First-principles data

## K2Mo3As3 (P-6m2)
r2SCAN+rVV10 results
mean net atomic charge of K from Bader analysis: 0.77 e
mean net atomic charge of Mo from Bader analysis: 0.53 e
mean net atomic charge of As from Bader analysis: -1.04 e

## AgSbSnTe3 (P21/m, No. 11)
r2SCAN+rVV10 results
mean net atomic charge of Ag from Bader analysis: 0.10 e
mean net atomic charge of Sn from Bader analysis: 0.71 e
mean net atomic charge of Sb from Bader analysis: 0.61 e
mean net atomic charge of Te from Bader analysis: -0.47 e

## GeNa2Se3 (P21/c, No. 14)
r2SCAN+rVV10 results
mean net atomic charge of Na from Bader analysis: 0.86 e
mean net atomic charge of Ge from Bader analysis: 1.02 e
mean net atomic charge of Se from Bader analysis: -0.91 e

## C4H6CuO5 (Pmn21, No. 31)
r2SCAN+rVV10 results
mean net atomic charge of Cu from Bader analysis: 1.26 e
mean net atomic charge of H from Bader analysis: 0.25 e
mean net atomic charge of C from Bader analysis: 0.84 e
mean net atomic charge of O from Bader analysis: -1.22 e

## F5HNa6 (C2/m, No. 12)
r²SCAN results
mean net atomic charge of Na from Bader analysis: 0.88 e
mean net atomic charge of H from Bader analysis: -0.79 e
mean net atomic charge of F from Bader analysis: -0.90 e

## C2CuKO6 (R-3, No. 148)
r²SCAN results
mean net atomic charge of K from Bader analysis: 0.89 e
mean net atomic charge of Cu from Bader analysis: 1.53 e
mean net atomic charge of C from Bader analysis: 2.37 e
mean net atomic charge of O from Bader analysis: -1.20 e

## Ag3Mg3Rh2 (P-62m, No. 189)
r²SCAN results
mean net atomic charge of Mg from Bader analysis: 1.57 e
mean net atomic charge of Rh from Bader analysis: -1.63 e
mean net atomic charge of Ag from Bader analysis: -0.48 e

## BaPdAgGe2 (I-4m2)
r²SCAN results
mean net atomic charge of Ba from Bader analysis: 1.28 e
mean net atomic charge of Pd from Bader analysis: -0.52 e
mean net atomic charge of Ag from Bader analysis: -0.24 e
mean net atomic charge of Ge from Bader analysis: -0.26 e

## Rb2CaGeBr6 (Fm-3m)
r2SCAN+rVV10 results
mean net atomic charge of Rb from Bader analysis: 0.89 e
mean net atomic charge of Ca from Bader analysis: 1.53 e
mean net atomic charge of Ge from Bader analysis: 1.06 e
mean net atomic charge of Br from Bader analysis: -0.73 e

## CaGaZn2 (Amm2, No. 38)
r²SCAN results
mean net atomic charge of Ca from Bader analysis: 1.35 e
mean net atomic charge of Zn from Bader analysis: -0.40 e
mean net atomic charge of Ga from Bader analysis: -0.56 e

## MgNi4Zn (F-43m)
r²SCAN results
mean net atomic charge of Mg from Bader analysis: 1.63 e
mean net atomic charge of Ni from Bader analysis: -0.46 e
mean net atomic charge of Zn from Bader analysis: 0.23 e

## AsAuC2Sc4 (P-6m2, No. 187)
r²SCAN results
mean net atomic charge of Sc from Bader analysis: 1.70 e
mean net atomic charge of Au from Bader analysis: -1.05 e
mean net atomic charge of C from Bader analysis: -2.18 e
mean net atomic charge of As from Bader analysis: -1.38 e

## Ca6HNSi2 (P21/c, No. 14)
r²SCAN results
mean net atomic charge of Ca from Bader analysis: 1.33 e
mean net atomic charge of Si from Bader analysis: -2.57 e
mean net atomic charge of N from Bader analysis: -2.02 e
mean net atomic charge of H from Bader analysis: -0.85 e

## CoNa5O2Se (P4/mmm, No. 123)
r²SCAN results
mean net atomic charge of Na from Bader analysis: 0.84 e
mean net atomic charge of Co from Bader analysis: 0.26 e
mean net atomic charge of O from Bader analysis: -1.40 e
mean net atomic charge of Se from Bader analysis: -1.65 e

## Pb2FePaO8 (Cmmm)
r²SCAN results
mean net atomic charge of Pb from Bader analysis: 2.17 e
mean net atomic charge of Fe from Bader analysis: 1.92 e
mean net atomic charge of Pa from Bader analysis: 3.00 e
mean net atomic charge of O from Bader analysis: -1.16 e

## TaRuS4 (Amm2)
r2SCAN+rVV10 results
mean net atomic charge of Ru from Bader analysis: 0.59 e
mean net atomic charge of Ta from Bader analysis: 1.95 e
mean net atomic charge of S from Bader analysis: -0.64 e